Q: What does r²SCAN give for Ni$_{5}$Pt$_{3}$Pd$_{6}$Al$_{2}$ [#5]?
A: The formation energy is -0.3 eV per atom.

Q: What does HSE give for the (11-20) surface of AlNbC2 [R-3m] (4.7 Å film)?
A: The calculated bandgap is 0.0 eV.

Task: estimate the PET-OMat-S (machine-learned potential) result for Y$_{2}$SnC [#166] (remark: without LO-TO splitting).
Answer: highest Γ-point phonon frequency 431 1/cm

Task: estimate the r²SCAN result for La$_{4}$Rh [#141].
Answer: density of electronic states g(E) within roughly 0.4 eV on either side of the Fermi level 1.162 states/eV per atom